amorphous InGaZnO4, O atom (neighbours Ga at 1.95 Å (which has 4 O), In at 2.12 Å (4 O), In at 2.18 Å (5 O), In at 2.41 Å (4 O); 2.93 Å from the defect) at an O vacancy (charge +1; the missing O was bonded to 2 In and 1 Ga; nearest metals In at 2.1 Å, In at 2.2 Å, Ga at 3.0 Å, In at 3.2 Å and Ga at 3.5 Å) / HSE06 on r²SCAN geometries (remark: not checked against measurements; a learned potential made the glass; it may ionize in a larger cell; this form is never the stable one in HSE06) / ¹⁷O Fermi contact term -155 MHz / ¹⁷O HFC tensor principal value of least magnitude -140 MHz / intermediate-magnitude principal value of the ¹⁷O hyperfine tensor -141 MHz / largest-magnitude principal value of the ¹⁷O hyperfine tensor -185 MHz